Computed values

formula, system, method, shortest bond length from Ru to the ligand's sulfuryl O [Å], longest bond length from Ru to the ligand's sulfuryl O [Å], d(Ru–OH) [angstrom], shortest Ru–O(water) distance [angstrom], largest Ru–Ow bond distance [angstrom]
[Ru(SO₄)₂(OH)(H₂O)₃]²⁻(aq), "octahedral, doublet, ligand bound by 2 sulfuryl O; ligand, in any protonation state: sulfate", B3LYP-D4/C-PCM with no outer waters, 2.050, 2.091, 1.936, 2.092, 2.130